Q: What does DFT-PBE give for In₄P₂AsSb [Pmm2, #25]?
A: The bulk elastic modulus is 49 GPa.

Task: estimate the DFT-PBE result for neutral Al_As in Al₃PAs₂ [Imm2, #44] (30-atom supercell) (remark: doubtful: the moment doesn't fit the electron count, so bands are partly filled on this k-mesh).
Answer: M_tot per cell 1.493 μ_B and maximum site-projected spin moment 0.137 μ_B

Q: What does PBE+D3(BJ) give for AgPTe₃ [C2/m, #12]?
A: The density of states within about 0.4 eV of the Fermi energy is 0.246 states/eV per atom.

Q: What does RPBE give for LaLuO₂Cl₂ [Imma, #74] (remark: doubtful: the cell and its end members may not have kept one structure)?
A: The energy relative to the composition-weighted average of LaOCl and LuOCl in their P4/nmm forms is 22.68 meV/atom.